DFT results

potassium sulfite [No. 164] by DFT (r2SCAN) => shear modulus 12 GPa, Young's modulus 32 GPa
(110)-oriented full-Heusler GaFeCo2 surface by DFT (r2SCAN) => adsorption energy of whole H2O in r2SCAN -0.41 eV
(111)-oriented C54-titanium disilicide surface by BEEF-vdW, on RPBE's structures => adsorption energy of O by BEEF-vdW -1.06 eV
Ac6IrO12 [R-3] by DFT (r2SCAN) => elongation of the equilibrium shape 1, flatness of the equilibrium shape 1.01, share of the equilibrium shape on its main form of face 67 %, mean surface energy of the equilibrium shape 0.724 J/m², formation energy of a 5 nm particle -2.950 eV per atom, sphericity of the equilibrium shape 0.86